Computed values

Compound  System  Theory  Remark  Quadrupole coupling C_Q of ¹⁷O [MHz]
amorphous InGaZnO4  O atom (bonded to 1 Ga and 2 Zn; 3.56 Å from the defect) at interstitial H (charge -1; as a hydroxyl; nearest metals Zn at 2.6 Å, Zn at 2.7 Å, In at 2.7 Å, In at 2.9 Å and Zn at 3.4 Å)  HSE06 on r²SCAN geometries  such values missed their lab check; a learned potential made the glass; it may ionize in a larger cell; metals trap two of the electrons, and in HSE06 such forms are almost never as stable as charge +1  -3.50
amorphous Ga2O3  O atom (bonded to 4 Ga; to 3 Ga without the defect; 3.80 Å from the defect) at an O vacancy holding two H (charge 0; as two H on metals; the missing O was bonded to 3 Ga; nearest metals Ga at 1.7 Å, Ga at 1.9 Å, Ga at 2.1 Å, Ga at 2.9 Å and Ga at 3.2 Å)  HSE06 on r²SCAN geometries  such values missed their lab check; a learned potential made the glass  -3.43
a-In–Ga–Zn–O with cation ratio In:Ga:Zn = 2:1:3  O atom (bonded to 1 Ga and 2 Zn; 3.12 Å from the defect) at an O vacancy holding one H (charge +1; as H on metal; the missing O was bonded to 1 In, 1 Ga and 2 Zn; nearest metals Ga at 1.8 Å, Zn at 2.0 Å, Zn at 2.4 Å, In at 2.6 Å and Zn at 3.5 Å)  LAK on r²SCAN geometries  such values missed their lab check; a learned potential made the glass  -3.68
a-In–Ga–Zn–O with cation ratio In:Ga:Zn = 5:1:3  O atom (bonded to 4 In at 2.08 to 2.53 Å), defect-free, quenched sample 2  HSE06 on r²SCAN geometries  such values missed their lab check; a learned potential made the glass; the sign means little, as η is near 1  3.01
a-In–Ga–Zn–O with cation ratio In:Ga:Zn = 2:1:1  O atom (bonded to 3 In and 1 Zn; 2.82 Å from the defect) at an O vacancy holding two H (charge 0; as two H on metals; the missing O was bonded to 1 In, 1 Ga and 2 Zn; nearest metals In at 1.9 Å, Ga at 2.0 Å, Zn at 2.1 Å, Zn at 2.2 Å and Zn at 3.6 Å)  LAK on r²SCAN geometries  such values missed their lab check; a learned potential made the glass  -2.02
a-In–Ga–Zn–O with cation ratio In:Ga:Zn = 2:2:1  O atom (bonded to 1 In, 2 Ga and 1 Zn at 1.93 to 2.18 Å), defect-free, quenched sample 3  r²SCAN with semicore states  such values missed their lab check; a learned potential made the glass  3.15
non-crystalline In-Ga oxide of metal composition In:Ga = 1:1  O atom (bonded to 3 Ga; 2.88 Å from the defect) at an O vacancy (charge 0; the missing O was bonded to 1 In and 2 Ga; nearest metals Ga at 1.7 Å, Ga at 1.7 Å, In at 2.5 Å, In at 2.9 Å and Ga at 3.2 Å)  LAK on r²SCAN geometries  such values missed their lab check; a learned potential made the glass  4.43
non-crystalline In-Zn oxide of metal composition In:Zn = 1:5  O atom (bonded to 1 In and 3 Zn at 1.97 to 2.15 Å), defect-free, quenched sample 2  LAK on r²SCAN geometries  such values missed their lab check; a learned potential made the glass  2.60